Compound  Symmetry  Case  Functional  Remark  Result
surface formed by adsorbing HBr on bare rutile TiO2(110) at an areal density of 0.9 nm⁻²  -  reaction HBr(g) → HBr(surface, split or whole), simulation cell with a 1.15 nm² cross-section parallel to the surface  RPBE//r2SCAN+rVV10  not checked against measurements; sensitive to the slab's thickness  avg. reaction energy, zero to current coverage -0.74 eV
pristine NiAl(110)  -  O atom (bonded to 2 O) of intact adsorbed O3, adsorption density 1.08 nm⁻²  r2SCAN+rVV10  at best metastable, as a reacted form is lower  O-O bond distance 1.47 angstrom; vertical position with respect to the top non-H surface atom prior to adsorption 2.2 angstrom
an extra Mg atom in amorphous SiO2 of low density  -  charge 0, mean over cells' lowest sites  r²SCAN  the glass is a bond-switching model  Bader partial charge of magnesium 1.77 e; N↑ − N↓ 0 μB
hydrogenated amorphous silicon carbonitride (SiCN:H) with 39% H (modelled as Si36N22C28H54)  -  reaction Si-C + H2 → Si-H + H-C of one molecule with one Si-C bond, at one 1.85 Å bond picked as typical, with the attacked Si bonded to 1 H, 1 N and 2 C, and the leaving C to 1 H and 3 Si at angles of 106°, 110° and 116° to the bond, in the product  r2SCAN+rVV10  the glass is a bond-switching model  Si(attacked)–C(leaving) distance 2.89 angstrom; r(Si_attacked–H_mol) for the molecule's attacking atom 1.48 angstrom; distance between the molecule's attacking and transferred hydrogen atoms 2.07 angstrom; d(C_leaving–H_transferred) 1.08 angstrom
a-In–Ga–Zn–O with cation ratio In:Ga:Zn = 4:1:1  -  O atom (bonded to 2 In, 1 Ga and 1 Zn; 3.88 Å from the defect) at an O vacancy (charge +2; the missing O was bonded to 3 In and 1 Zn; nearest metals Zn at 2.1 Å, In at 2.4 Å, In at 2.7 Å, In at 2.8 Å and Ga at 3.2 Å)  LAK on r2SCAN geometries  such values missed their lab check; a learned potential made the glass; includes a lasting rearrangement of the glass  NQCC C_Q for ¹⁷O 2.21 MHz
beta-Si3N4  P63/m  interstitial Li, charge +1, no free-carrier scattering, 1e20 defects/cm³, averaged over directions  PBEsol (partly with r2SCAN force constants) + T-matrix and Boltzmann transport  the same calculation in r2SCAN missed its lab check on dopants that give free carriers; the defect's scattering is probably a little low; this method makes the pure crystal's conductivity far too high; a defect's relative effect may be much too large; rough, as an atom is too loosely held to be harmonic  reduction in lattice thermal conductivity at 300 K 14 %
bare Co(0001)  -  MoCl5 adsorbed on a full inhibitor layer of 3-hexyne (bound by hexyne → C6H9* + ½ H2; 3.4 per nm²), less one molecule per cell,, 1.47 nm² cell  optB88-vdW//r2SCAN+rVV10  not checked against measurements  E_ads of the molecule (negative = bound) -2.42 eV
4H-SiC  P63mc  S on C's site next to interstitial H, 4H polytype, charge +1, Cs symmetry, local vibrational mode: the 2nd highest of 3  r²SCAN  -  H→D isotope shift of the defect's harmonic vibrational frequency -375.4 cm^-1; H/D wavenumber ratio in the harmonic approximation on deuteration of the defect 1.355
non-crystalline HfO2 with 6.7 surface OH groups per square nanometer  -  bis(ethylcyclopentadienyl)ruthenium adsorbed on a full inhibitor layer of ethanol (bound by EtOH + OH* → C2H5O* + H2O; 5.9 per nm²), less one molecule per cell,, 1.19 nm² slab cell, gas phase at 10 Pa  transition-state theory on optB88-vdW//r2SCAN+rVV10  not checked against measurements; one patch of a glass that a learned potential made; with estimated vibrations  log10 of the equilibrium site occupancy (fraction of sites) by the intact molecule at 250 °C, neglecting reactions -4.0
Si  -  W_i, uncharged defects, concentration 1×10^20 cm^-3  HSE06 (partly with r2SCAN force constants) + T-matrix and Boltzmann transport  the same calculation in r2SCAN missed its lab check; from a small supercell, whose images affect the defect strongly  reduction in lattice thermal conductivity at 300 K 72 %; increase in thermal resistivity at 300 K 15 m K/kW
Au  -  Cr_Au  GGA-PBEsol  this method missed its lab check  Ω_rel -2.2 Å³; slope of the defect formation energy versus biaxial strain in the (111) plane (tensile positive) 15 meV/%; slope of defect formation energy vs. axial tensile strain, uniaxial stress in the [100] direction 2 meV/%
one Mg atom filling a single Si vacancy 3.0 Å beneath the Co/Si-terminated (100) facet of CoSi  -  -  rev-vdW-DF2  this method missed its lab check on pure metals  segregation energy relative to the equivalent site 4.4 Å below the surface (negative if this site is favored) 0.01 eV
interstitial C atom close to the interface between SiO2 and 4H-SiC(1-100)  -  host: amorphous SiO2, depth from interface 1: 5.7 Å, coordination at charge +2: 1 O + 1 Si, at charge -2: 1 O + 2 Si  HISS  one site in one model; includes a wider rearrangement of the stack; the defect moves or rebonds away from this site; the same calculation in HSE06 missed its lab check  effective electron correlation energy, U_eff, of the defect in charge state -1 1.00 eV
a-Al2O3 between two TiN(001) contacts (5.2 extra O/nm²)  -  Al atom (bonded to 5 O at 1.78 to 2.09 Å; 2.1 Å from the defect's centre; 3.8 Å into the amorphous Al2O3 from the electrode's outer plane) at interstitial H (2.5 Å into the amorphous Al2O3 from the electrode's outer plane) in a stack  LAK ΔSCF on r2SCAN geometries  atoms' shifts narrowly missed their lab check; one small model of the interface; the stack has a lower, rebuilt form; the shift's zero is unsure by a few tenths of an eV; the frozen core made Al's shifts 12% off in test molecules  ΔEB(Al 2p) relative to the mean EB 3 to 5.5 Å from the metal in amorphous Al2O3 without the defect 0.30 eV
beta-Ga2O3 (010) (clean surface)  -  surface Ga atom (bonded to 3 O, and to S of the adsorbate; level with the adsorbate-free surface's top heavy atom; one of 2 alike) beside reacted EtSH (split into C2H5S (on Ga) and H (on O)), adsorption density 0.73 nm⁻²  PBEsol ΔSCF on r2SCAN+rVV10 geometries  its lab check passed, but had no case like this; the surface is metastable, as it has a lower form; its calibration, in a metal, may not carry over; other products may be lower  EB(Ga 2p3/2) (adsorbate-free surface E_vac = 0, calibrated to one experimental line) 1122.79 eV
hydroxylated rutile SnO2(110), with 4.7 terminal OH and 4.7 bridging OH per nm², after adsorbing 1.6 HCl per nm²  -  removal of one surface atom as H2O(g), simulation cell with a 1.29 nm² cross-section parallel to the surface  r2SCAN+rVV10  not checked against measurements; an upper bound; sensitive to the slab's thickness  minimum removal energy over the sites sampled, any ligands coming from the surface 0.96 eV